| crystal | case | theory | remark | ¹⁷O QCC (C_Q) [MHz] |
|---|---|---|---|---|
| amorphous InGaZnO4 cooled from the melt at 3 K/ps | O atom (bonded to 2 In, 1 Ga and 1 Zn; 3.05 Å from the defect) at an O vacancy (charge +2; the missing O was bonded to 1 In and 2 Ga; nearest metals Ga at 2.2 Å, In at 2.5 Å, Ga at 2.7 Å, Ga at 3.2 Å and In at 3.7 Å) | LAK on r²SCAN geometries | such values missed their lab check; a learned potential made the glass; includes a lasting rearrangement of the glass; the sign means little, as η is near 1 | 2.70 |